Calculated properties

compound & symmetry & functional & mean distance from Cs to its 7 nearest neighbours [Å] \\
\hline
Cs2Li3I5 & C2/m & PBEsol & 3.828 \\